Calculated properties

Experiment gives Al4SiO8 (mullite, Pbam) a bulk modulus of 166.5 GPa (single crystal, 298 K, derived from single-crystal elastic constants, resonant ultrasound spectroscopy). Calculations on Al4SiO8 in P-1 with r2SCAN yield a bulk modulus of 177 GPa.
With r2SCAN, we obtain for rhombohedral VBi6O12 in R-3, #148 a bulk modulus of 86 GPa.
Calculations on trigonal Pt3Ba2 in P-3m1, #164 with r2SCAN yield a bulk modulus of 32 GPa.
Calculations on LaRhTeO6 in P-31c with r2SCAN+rVV10 yield a bulk modulus of 153 GPa.
Calculations on cubic MnZn3Se4 in P-43m, #215 with r2SCAN yield a bulk modulus of 62 GPa.
Calculations on rhombohedral InZnAsSe in R3m, #160 with r2SCAN yield a bulk modulus of 59 GPa.
Calculations on tetragonal W3Nb2 in I4/mmm, #139 with r2SCAN+rVV10 yield a bulk modulus of 262 GPa.
Calculations on Zr5Pb3O in P63/mcm with r2SCAN yield a bulk modulus of 119 GPa.
Calculations on orthorhombic FeTaSi in Pnma, #62 with r2SCAN yield a bulk modulus of 196 GPa.
With r2SCAN, we obtain for orthorhombic magnesium orthovanadate (Mg3V2O8) in Cmce, #64 a bulk modulus of 120 GPa.
With r2SCAN+U, we obtain for rhombohedral Ni2CdTeO6 in R3, #146 a bulk modulus of 163 GPa.
With r2SCAN, we obtain for orthorhombic ZrLu2N2 in Immm, #71 a bulk modulus of 150 GPa.
With r2SCAN, we obtain for BiNbO4 in P-1 a bulk modulus of 88 GPa.
With PBEsol, we obtain for orthorhombic AlCo5Sc12 in Immm, #71 a bulk modulus of 85 GPa.
Calculations on orthorhombic MoW2Ti3B4 in Amm2, #38 with r2SCAN yield a bulk modulus of 267 GPa.
Calculations on tetradymite-type Bi2TeSe2 with r2SCAN+D4 yield a bulk modulus of 31 GPa.
Calculations on rhombohedral Sn3Te4 in R-3m, #166 with r2SCAN+rVV10 yield a bulk modulus of 33 GPa.
With r2SCAN+rVV10, we obtain for rhombohedral AgCePO in R-3m, #166 a bulk modulus of 117 GPa.
Calculations on orthorhombic CoTc2 in Cmcm, #63 with r2SCAN yield a bulk modulus of 254 GPa.
With r2SCAN, we obtain for tetragonal GaCoHf4 in P4/nbm, #125 a bulk modulus of 124 GPa.
With r2SCAN+U+rVV10, we obtain for monoclinic TiSiO3 in C2/m, #12 a bulk modulus of 144 GPa.
With r2SCAN, we obtain for monoclinic W3InMn2Se8 in Cm, #8 a bulk modulus of 80 GPa.
With r2SCAN+rVV10, we obtain for monoclinic CdCu2PbTe2S2 in C2, #5 a bulk modulus of 57 GPa.
Calculations on orthorhombic MoWZr in Imma, #74 with r2SCAN yield a bulk modulus of 210 GPa.